Calculated properties

crystal	symmetry	case	functional	remark	result
α-gallium nitride	-	B–N complex (B_{Ga}–N_{i}), charge +1, Cs symmetry, local vibrational mode: the 4th highest of 8	r²SCAN	may lie within the host's longitudinal optical band	isotope shift of the harmonic wavenumber (¹⁵N in place of ¹⁴N at the defect's N) -0.9 cm-1; isotope shift of the harmonic wavenumber (¹⁰B in place of ¹¹B at the defect's B) 15.0 cm-1
4H-silicon carbide	P6_3mc	Al–O complex (Al_{Si}–O_{i}), 4H polytype, charge +1, Cs symmetry, local vibrational mode: the 4th highest of 4, an asymmetric Si-O-Al stretch, in a phonon gap	r²SCAN	its lab check passed, but had no case like this	isotope shift of the harmonic wavenumber (¹⁸O in place of ¹⁶O at the defect's O) -10.4 cm-1; isotope shift of the harmonic wavenumber (¹³C in place of ¹²C at a C 1.97 Å from the defect's Al) -13.2 cm-1
hexagonal La2O3	P-3m1	N on O's site next to a vacancy of La, charge +4, at a 4-fold site of O, C1 symmetry, local vibrational mode: the highest of 6	r²SCAN	its lab check passed, but had no case like this	isotope shift of the harmonic wavenumber (¹⁵N in place of ¹⁴N at the defect's N) -34.4 cm-1
bixbyite In2O3	Ia-3	Ga on In's site next to Si on In's site, charge +1, C1 symmetry, local vibrational mode: the 3rd highest of 4 found about its light atoms	r²SCAN	its lab check passed, but had no case like this	isotope shift of the harmonic wavenumber (³⁰Si in place of ²⁸Si at the defect's Si) -10.6 cm-1